First-principles data

We ran r2SCAN on an N dangling bond (two Si back-bonds) carrying added H in the interface region of Si3N4 on polar GaN (4.6 Å into the amorphous Si3N4 from interface 2, the N face, (000-1), of GaN against Si3N4) (remark: one site in one model; a lower structure may be missing; a form with H as a separate proton is probably lower; not checked against measurements) and found that its binding energy (positive if bound) relative to interstitial H 1.8 Å into the amorphous Si3N4 (Fermi level at the VBM of GaN) is -0.57 eV.